Formula	Symmetry	Theory	Result
monoclinic NiRh₂Ir	C2/m, monoclinic	r2SCAN meta-GGA	sizes of spin moments (with spin-orbit coupling, Ni) 0.60 μB
La2CrTaN5	P21	r2SCAN meta-GGA	energy above hull 96 meV/atom; cohesive energy 6.13 eV/atom; density 7.79 g/cm³; formation energy with spin-orbit coupling -1.320 eV/atom
tetragonal Ba₁₀NiTi₈NbO₃₀	I4/mmm, tetragonal	r²SCAN+U	nearest neighbours (Ti–O) 1.82 Å; nearest neighbours (Nb–O) 1.99 Å; nearest neighbours (Ni–O) 2.00 Å; nearest neighbours (Ba–O) 2.82 Å
monoclinic MnHfSe₄	P2/m, monoclinic	r²SCAN+rVV10	mean Bader basin volume (Mn) 10.5 Å³; mean Bader basin volume (Hf) 12.9 Å³; mean Bader basin volume (Se) 29.0 Å³
Y3Te2S	I4/mmm	r²SCAN+rVV10	reflectance (450 nm) 18 %; reflectance (550 nm) 28 %; reflectance (633 nm) 56 %; reflectance (650 nm) 60 %
cubic RhPdGe	F4̄3m, cubic	r2SCAN meta-GGA	mean Bader charge (Rh) -0.26 e; mean Bader charge (Pd) -0.26 e; mean Bader charge (Ge) 0.52 e
Au3Zn4Ga	P4/mmm	r2SCAN meta-GGA	formation energy -0.15 eV/atom
SnGeOF2	C2/m	r²SCAN+rVV10	volume 17.0 Å³/atom